Computed values

## clean Si(001)-2×1 with its outermost two layers replaced by Ge, reaction SiHCl3(g) → SiHCl2* + Cl* (dissociative adsorption; the two halves go to the two atoms of one dimer) at whichever two nearby dimer atoms give the lowest path (bare Ge and bare Ge), 2.36 nm² supercell
transition-state theory on rev-vdW-DF2//r²SCAN+rVV10 results
remark: r2SCAN+rVV10 missed its lab check on barriers
log10 of the rate constant of crossing the barrier in s⁻¹ (from the adsorbed state, 800 °C): 9.6
log10 of the rate constant of crossing the barrier in s⁻¹ (from the adsorbed state, 1000 °C): 9.9

## H-Ge(110) surface with each top Ge atom singly terminated, etch step (*Ge)(*GeH)2GeH + H2O(g) + NH3(g) → (*Ge)(*GeH)2Ge(OH) + H2(g) + NH3(g) (H2O replacing H, with NH3 as the proton's relay), cell area 1.36 nm²
transition-state theory on rev-vdW-DF2//r²SCAN+rVV10 results
remark: r2SCAN+rVV10 missed its lab check on barriers
log10 of the rate constant of crossing the barrier in s⁻¹ (from the adsorbed state, 25 °C): -12.2
log10 of the rate constant of crossing the barrier in s⁻¹ (from the adsorbed state, 250 °C): -2.8
log10 of the rate constant of crossing the barrier in s⁻¹ (from the adsorbed state, 600 °C): 2.2

## SiO₂(101) surface (α-cristobalite) bearing 4.9 OH/nm² as single silanols, reaction O-H* + SiH2I2 → O-SiH2I* + HI (first ligand exchange), 1.63 nm² supercell
transition-state theory on ωB97M-V//r²SCAN+rVV10 results
remark: r2SCAN+rVV10 missed its lab check on barriers
log10 of the rate constant of crossing the barrier in s⁻¹ (from the adsorbed state, 300 °C): 5.1
log10 of the rate constant of crossing the barrier in s⁻¹ (from the adsorbed state, 400 °C): 6.1

## Pt(111) with a terrace F coverage of 0.9 nm⁻², etch step *PtF3 + *F → PtF4(g) (the Pt is an adatom, and takes F from the terrace), 1.07 nm² supercell
transition-state theory on rev-vdW-DF2//r²SCAN+rVV10 results
remark: not checked against measurements; its electronic state is in doubt; the products lie above the transition state
log10 of the rate constant of crossing the barrier in s⁻¹ (25 °C): 2.0
log10 of the rate constant of crossing the barrier in s⁻¹ (250 °C): 6.5
log10 of the rate constant of crossing the barrier in s⁻¹ (600 °C): 8.9